Calculations on diffusion of Ni along the Σ9 (221)[11̄0] symmetric tilt grain boundary of fcc Al with PBEsol (remark: the same calculation in r2SCAN missed its lab check) yield an energy of Ni in the substitutional position above its ground-state configuration there of 0.40 eV, an energy of the Ni_Al–V_Al pair relative to the most stable Ni state there of 0.55 eV and a Ni interstitial(cy) energy relative to the Ni ground-state configuration there of 0.00 eV.